Computed values

Calculations on Zr8Mo4O15(O2)(PO4)8 in P1, triclinic with r2SCAN+U yield a formation energy of -2.84 eV per atom. With r²SCAN, we obtain for Li3BiS3 in R-3, rhombohedral a formation energy of -1.10 eV per atom. With r²SCAN, we obtain for La3Rh2 in R-3, rhombohedral a formation energy of -0.68 eV per atom. Experiment gives PbS (Fm-3m) a formation enthalpy of -100 kJ/mol (298 K). With r²SCAN, we obtain for PbS in P21/m a formation energy of -0.57 eV per atom. With r²SCAN, we obtain for CeLu in R-3m, rhombohedral a formation energy of 0.04 eV per atom. With GGA-PBE, we obtain for Ta2WOs in Fm-3m, cubic a formation energy of -0.29 eV per atom. Calculations on Rb4PdZnSb2 in C2/m, monoclinic with r²SCAN yield a formation energy of -0.51 eV per atom. Calculations on ZrGeTe4 in Cmc21, orthorhombic with r²SCAN yield a formation energy of -0.60 eV per atom. Calculations on Ca6NiCd2 in Immm, orthorhombic with r²SCAN yield a formation energy of -0.16 eV per atom. Calculations on Zr3Al in Pm-3n, cubic with GGA-PBE yield a formation energy of -0.25 eV per atom. Calculations on RbTaTe3 in P63/mmc, hexagonal with r²SCAN yield a formation energy of -0.70 eV per atom. Calculations on Na6LiS3Br in P63mc, hexagonal with r²SCAN yield a formation energy of -1.35 eV per atom. Calculations on LiMnMo2O8 in C2/m with r2SCAN+U yield a formation energy of -2.01 eV per atom. With GGA-PBE, we obtain for Ho2Au5 in P21/m, monoclinic a formation energy of -0.78 eV per atom. With r²SCAN, we obtain for NaVN2 in P4/nmm, tetragonal a formation energy of -0.92 eV per atom. With r²SCAN, we obtain for YMn2As2 in I4/mmm a formation energy of -0.78 eV per atom.